DFT results

- Mg₂AuAlSe₄ [I4̄2m]: r2SCAN+rVV10 field gradient Vzz (Au) 7.85 ×10²¹ V/m², field gradient's asymmetry (Au) 0.00